| Crystal | Space group | System | expt. | Method | Remark | Result |
|---|---|---|---|---|---|---|
| a-Al0.7Ca0.3O1.35/GaN gate stack | - | - | - | r2SCAN with hybrid band edges | a learned potential made the glass | valence band offset (barrier for holes) 1.40 eV |
| a-Si0.7Hf0.3O2/4H-SiC gate stack | - | - | - | r2SCAN with hybrid band edges | a learned potential made the glass; this method failed a lab check: barrier for electrons | conduction band offset (barrier for electrons) 2.14 eV |
| TiN(100)/TiNiSn(100) | - | - | - | r2SCAN+rVV10 | - | shortest nearest-neighbor distance across the interface 1.85 Å; interface dipole barrier -1.22 eV |
| Mg(10-10)/NiSb(10-10) | - | - | - | r2SCAN+rVV10 | - | work of separation (WoS) 1.85 J/m2; shortest nearest-neighbor distance across the interface 2.71 Å; work function of the film minus that of the substrate -1.11 eV |
| KMgF3(110)/CuInSe2(110) | - | - | - | r2SCAN+rVV10 | - | work of separation (WoS) 0.740 J/m2; shortest nearest-neighbor distance across the interface 2.23 Å; interface dipole barrier -0.668 eV |
| Pt2B(0001)/CsN3(100) | - | - | - | r2SCAN+rVV10 | - | shortest nearest-neighbor distance across the interface 2.13 Å; interface dipole barrier 2.61 eV |
| Pnma NiGe(011) on I4/mmm Bi2O2Se(112) | - | - | - | r2SCAN+rVV10 | this method failed a lab check: work of separation | work of separation (WoS) 1.33 J/m2 |
| YGa2(10-11)/CaMg2As2(0001), coincidence cell 2 | - | - | - | r2SCAN+rVV10 | this method failed a lab check: work of separation | work of separation (WoS) 1.18 J/m2 |
| GaAs(110) covered by W | - | - | W on GaAs: Schottky barrier for electrons 0.8 eV (300 K, n-type, highest reported value) | r2SCAN with HSE06 band edges | this method failed a lab check: a barrier's change between two contacts on one III–V crystal; this method failed a lab check: a barrier's change between two nitrides or other such compounds on Si or Ge | electron barrier height 0.368 eV; hole barrier height 0.857 eV |
| Ga2Te5(101)/ScPdSb(110) | - | - | - | r2SCAN+rVV10 | - | work of separation (WoS) 1.15 J/m2; shortest nearest-neighbor distance across the interface 2.65 Å; interface dipole barrier 0.365 eV |
| bilayer with BiOCl on top of WS2 | - | - | - | HSE06 with r2SCAN's spin-orbit shift | - | theoretical Eg(bottom layer) 2.04 eV; theoretical Eg(top layer) 3.51 eV |
| Ba5Sb4(001)/tetragonal GeO2(100) heterostructure | - | - | - | r2SCAN+rVV10 with HSE06 band edges | - | band offset VBM(film) − VBM(substrate) 4.42 eV; band offset CBM(film) − CBM(substrate) 1.38 eV |
| tetragonal MgGaAlTe4 | I-4 | partner: Ag(001), face: (2 1 1) | - | r2SCAN+rVV10 | - | Wad on Ag(001) (r²SCAN+rVV10) 0.93 J/m2; r2SCAN+rVV10 wetting ratio with Ag(001) 0.36 |
| AlP(001) covered by Mo3Si | - | - | - | r2SCAN meta-GGA | - | interface energy 1.95 J/m2 |
| Ag3Sn(100)/CaCN2(01-12) | - | - | - | r2SCAN+rVV10 | this method failed a lab check: work of separation | work of separation (WoS) 0.615 J/m2 |
| ML MoSi2N4/Ti(0001) interface | - | - | - | r2SCAN+rVV10 with HSE06 band edges | this method failed a lab check: a barrier's change between two contacts, against spectra | electron barrier height 0.196 eV; hole barrier height 2.18 eV |
| Bi2SiO5(100)/Rh2O3(100) | - | - | - | r2SCAN+rVV10 | - | work of separation (WoS) 2.41 J/m2; shortest nearest-neighbor distance across the interface 2.03 Å; interface dipole barrier -1.28 eV |
| PrMg2(100)/K(100), coincidence cell 3 | - | - | - | r2SCAN+rVV10 | - | work of separation (WoS) 0.689 J/m2; shortest nearest-neighbor distance across the interface 3.51 Å; work function of the film minus that of the substrate 1.18 eV |
| Fm-3m Pt(100) on P42/mnm V8N(100) | - | - | - | r2SCAN+rVV10 | - | work of separation (WoS) 6.49 J/m2; shortest nearest-neighbor distance across the interface 2.37 Å; work function of the film minus that of the substrate 0.980 eV |
| P63/mmc GaSe(0001) on Pm-3m SrTiO3(100) | - | - | - | r2SCAN+rVV10 with HSE06 band edges | - | band offset VBM(film) − VBM(substrate) 1.53 eV; band offset CBM(film) − CBM(substrate) -0.00902 eV |
| Pb on AlGaSb2(110) | - | - | - | r2SCAN meta-GGA | - | interface energy 0.488 J/m2 |
| BaF2(110)/hexagonal MoTe2(0001) | - | - | - | r2SCAN+rVV10 | - | work of separation (WoS) 0.240 J/m2; shortest nearest-neighbor distance across the interface 3.45 Å; interface dipole barrier -0.341 eV |
| Sc2S3(001)/SrMg2As2(0001) heterostructure | - | - | - | r2SCAN+rVV10 with HSE06 band edges | - | band offset VBM(film) − VBM(substrate) -1.38 eV; band offset CBM(film) − CBM(substrate) -1.31 eV |
| Sn(100) deposited on β-gallia-structured Al2O3(100) | - | - | - | r2SCAN+rVV10 | - | interface distance d_int 3.35 Å |